First-principles data

| Crystal | Case | Theory | Remark | Result |
|---|---|---|---|---|
| amorphous Ga-Zn oxide (Ga:Zn = 1:5) | O atom (bonded to 4 Zn; 3.88 Å from the defect) at interstitial H (charge -1; as a hydroxyl; nearest metals Zn at 2.4 Å, Zn at 2.4 Å, Zn at 2.4 Å, Ga at 2.9 Å and Zn at 2.9 Å) | DFT (r2SCAN) | such values missed their lab check; a learned potential made the glass; metals trap two of the electrons, and in HSE06 such forms are almost never as stable as charge +1 | ¹⁷O C_Q 1.66 MHz; EFG tensor asymmetry 0.38 |
| amorphous indium gallium zinc oxide with an atomic ratio of In:Ga:Zn = 1:4:1 | O atom (bonded to 1 In and 2 Ga; 2.58 Å from the defect) at an O vacancy (charge 0; the missing O was bonded to 1 In and 2 Ga; nearest metals In at 1.1 Å, Ga at 1.5 Å, Ga at 3.2 Å, Ga at 3.3 Å and Ga at 3.4 Å) | HSE06 on r2SCAN geometries | such values missed their lab check; a learned potential made the glass; includes a lasting rearrangement of the glass | ¹⁷O C_Q 3.54 MHz |